First-principles data

titanium, (0001)-oriented film, ~12 Å thick, outermost Ti replaced by Ta by AM05 → density of states N(E) averaged over approximately EF ± 0.2 eV 1.062 states/eV per atom
Sn2Ge2H, sheet, with F for the outermost H by r2SCAN+rVV10 (remark: doubtful: so small a gap may close between the k-points) → calculated VBM–CBM gap 0.06 eV